We ran G0W0@ωB97X-D3(BJ)//ωB97X-D3(BJ) on gaseous CrO2HEt (name: ethylhydridodioxochromium) (remark: not checked against measurements) and found that its binding energy of occupied level 13, counted from the highest, with levels of like energy grouped is 21.4 eV, its binding energy of occupied level 14, counted from the highest, with levels of like energy grouped is 25.8 eV, its binding energy of occupied level 15, counted from the highest, with levels of like energy grouped is 27.8 eV and its binding energy of occupied level 16, counted from the highest, with levels of like energy grouped is 28.4 eV.